r2SCAN run on MnNi6Ge [No. 123] finished: mass density = 8.95 g/cm3, energy relative to competing phases = 18 meV per atom, crystal binding energy relative to isolated atoms = 4.58 eV per atom, DOS(EF) = 0.55 per eV per atom